Within r2SCAN meta-GGA, Ge4 Ni3 Rh1 in Pm is found to have a mean energy of a set of vacancies of 1.47 eV.

the (110) Co1 Nb1 O4 surface in C2/m was studied in HSE06, as a correction to r2SCAN+rVV10, where its ionisation energy by HSE06 equals 7.84 eV and its electron affinity by HSE06 equals 4.48 eV.

Within HSE06, as a correction to r2SCAN+rVV10, the (100) surface of TlNdTe4 in P4/nbm (remark: 4f levels left out) is found to have an ionisation energy by HSE06 of 4.52 eV and an electron affinity by HSE06 of 3.97 eV.

Na3BiZn2O6 in C2/m was studied in r2SCAN meta-GGA, where its density equals 6.04 g/cm³, its energy above competing phases equals 2 meV/atom and its cohesive energy equals 3.69 eV/atom.